DFT results

Q: What does DFT-r2SCAN give for CuRu4 (C2/m)?
A: The mean distance from Ru to its 12 nearest neighbours is 2.659 Å.

Task: estimate the DFT-PBEsol result for AgRuRh₂Co₂ (Pm, monoclinic) (2 + 2 superlattice).
Answer: mean distance from Ru to its 12 nearest neighbours 2.660 Å and mean distance from Ag to its 12 nearest neighbours 2.729 Å

Task: estimate the DFT-PBEsol result for Mg₂RuIrZn₂ (Amm2, orthorhombic) (1 + 1 superlattice).
Answer: mean distance from Ru to its 12 nearest neighbours 2.753 Å